{"compound": "rhombohedral Ru2Cu3", "space_group": "R-3m, No. 166", "method": "PET-OMat-S (machine-learned potential)", "lowest ω_opt(Γ) (< 0 if imaginary) [1/cm]": 67.35}